NiAuO₂(NO₃) in Cmme; r²SCAN+rVV10; volume: 12 A^3/atom
LiCoPd2 in P-6m2; r²SCAN; volume: 14 A^3/atom
SnNbO₃ in P1̄; r²SCAN+rVV10; volume: 15 A^3/atom
SnMoN in P4/nmm; r²SCAN+rVV10; volume: 16 A^3/atom
Mn4NiRhAlGe in Pmm2; r²SCAN; volume: 13 A^3/atom
BaSrZrO₄ in Pmmn; r²SCAN; volume: 16 A^3/atom
Li₇O₃ in R3̄; r²SCAN; volume: 9 A^3/atom
CaScCCl in P63mc; r²SCAN; volume: 20 A^3/atom
LiCuMn₃Se₄ in P4̄3m; HSE; volume: 23 A^3/atom
SmBiMoO₅ in P4/m; r²SCAN+rVV10; volume: 14 A^3/atom
Li₆O₂(O₂) in C2; r²SCAN; volume: 8 A^3/atom
KAg(NO₃)F in P2₁2₁2₁; r²SCAN; volume: 15 A^3/atom
BiGa₂O₅ in Pmc2₁; r²SCAN+rVV10; volume: 11 A^3/atom
FeOs₂Al₂ in I4/mmm; r²SCAN; volume: 14 A^3/atom
Li₂Fe₃Al₃Zr₂Ti₂O₁₈ in P321; r²SCAN; volume: 10 A^3/atom
Hf₂NbO₆ in P2₁/c; r²SCAN; volume: 11 A^3/atom
BaCo₄N₂ in C2/m; r²SCAN; volume: 14 A^3/atom
Ba2WPN5 in P-1; r²SCAN; volume: 19 A^3/atom
Ge5Se4S in Cmcm; HSE06+D3; volume: 25 A^3/atom
AlCO2N in C2/c; r²SCAN; volume: 9 A^3/atom
GaSbO4 in P21212; r²SCAN+rVV10; volume: 11 A^3/atom
BiNi₃O₆ in Pc; r²SCAN+U+rVV10; volume: 10 A^3/atom
Y₂FeRu in I4/mmm; r²SCAN; volume: 21 A^3/atom
BaSn₂Sb₂ in Pnma; r²SCAN+rVV10; volume: 34 A^3/atom
LaCo₂Ir₂B₄ in P4̄; r²SCAN; volume: 12 A^3/atom
NbPd₃Te₃ in Pnma; r²SCAN+rVV10; volume: 22 A^3/atom
Nb₄Ge₃ in I222; r²SCAN; volume: 17 A^3/atom
YInHfTe₅ in P3m1; r²SCAN+rVV10; volume: 34 A^3/atom
SrCuAsF₇ in P1̄; r²SCAN; volume: 20 A^3/atom
SrV₃In₅ in P1̄; r²SCAN; volume: 24 A^3/atom
PdGa₂O₅ in P2/m; r²SCAN; volume: 11 A^3/atom
CrVTe₄ in P2/m; r²SCAN+rVV10; volume: 26 A^3/atom